With AM05, we obtain for InGaMgO$_4$ (R3m, #160) a theoretical lowest direct band-gap energy E$_{dir}$ of 2.246 eV.